First-principles data

At the DFT-r2SCAN level, Cu2Pd [P-3m1] shows a bulk elastic modulus of 170 GPa. According to DFT-r2SCAN, Sr24Hf3SiO32 [Pm-3m] has a bulk elastic modulus of 96 GPa. At the r2SCAN+rVV10 level, monoclinic thulium carbodiimide shows a bulk elastic modulus of 123 GPa. According to DFT-r2SCAN, GaTm2Te [Cmcm] has a bulk elastic modulus of 71 GPa. At the DFT-r2SCAN level, Li2BrCl [P3m1] shows a bulk elastic modulus of 23 GPa. At the DFT-r2SCAN level, W3O8 [Pbam] shows a bulk elastic modulus of 209 GPa. According to DFT-r2SCAN, Ti3CBi [Cmcm] has a bulk elastic modulus of 120 GPa. According to r2SCAN+rVV10, In2SbAs [I-42d] has a bulk elastic modulus of 52 GPa. At the DFT-r2SCAN level, LaCuSn [P63/mmc] shows a bulk elastic modulus of 71 GPa. At the DFT-r2SCAN level, Al8Mn2Li [Pbam] shows a bulk elastic modulus of 80 GPa. At the r2SCAN+rVV10 level, Ta2Cr2O11 [R-3m] shows a bulk elastic modulus of 49 GPa. At the DFT-r2SCAN level, MoSr8Ba7O16 [C2/m] shows a bulk elastic modulus of 81 GPa. At the r2SCAN+rVV10 level, YZnSn [P63/mmc] shows a bulk elastic modulus of 73 GPa. According to DFT-r2SCAN, Sc3IrCu2 [P-3m1] has a bulk elastic modulus of 119 GPa. At the DFT-r2SCAN level, HfSrGeO5 [C2/c] shows a bulk elastic modulus of 112 GPa. According to r2SCAN+rVV10, MgCs2Te2 [Ibam] has a bulk elastic modulus of 17 GPa. At the DFT-r2SCAN level, PdHf5Sb3 [P6_3/mcm] shows a bulk elastic modulus of 133 GPa. At the DFT-r2SCAN level, Gd2O2(CO3) (gadolinium oxycarbonate) [Cmcm] shows a bulk elastic modulus of 134 GPa. According to DFT-r2SCAN, ZrSc4Zn3Ag8F28 [P1] has a bulk elastic modulus of 50 GPa. According to DFT-r2SCAN, NiY3 [Pnma] has a bulk elastic modulus of 52 GPa. At the r2SCAN+rVV10 level, cubic double perovskite strontium aluminum niobate shows a bulk elastic modulus of 189 GPa. According to r2SCAN+rVV10, PbCd2I6 [R-3] has a bulk elastic modulus of 17 GPa. At the DFT-r2SCAN level, ReGa20Sc11O48 [F222] shows a bulk elastic modulus of 185 GPa. According to DFT-r2SCAN, Zr2Hf2O [P4/mmm] has a bulk elastic modulus of 138 GPa. According to DFT-r2SCAN, Hf4CN [I4_1md] has a bulk elastic modulus of 194 GPa. According to DFT-r2SCAN, Ni20Mn3P6 [Fm-3m] has a bulk elastic modulus of 199 GPa. According to r2SCAN+rVV10, ScLiCs2Cl6 [Fm-3m] has a bulk elastic modulus of 28 GPa. According to DFT-r2SCAN, Han purple (BaCuSi2O6) [I4/mmm] has a bulk elastic modulus of 86 GPa. According to r2SCAN+rVV10, SnHgSbAs [Cc] has a bulk elastic modulus of 51 GPa. According to r2SCAN+rVV10, Ag2CdGeTeSe3 [Cm] has a bulk elastic modulus of 47 GPa. At the DFT-r2SCAN level, orthorhombic Y2TiO5 [Pnma] shows a bulk elastic modulus of 148 GPa. According to DFT-r2SCAN, ZrTi15N16 [Im-3m] has a bulk elastic modulus of 291 GPa.